Si₄C in Imm2, orthorhombic, neutral Cu interstitial defect, supercell of 30 atoms, under carbon-rich conditions by DFT (r2SCAN) -> formation energy 1.8 eV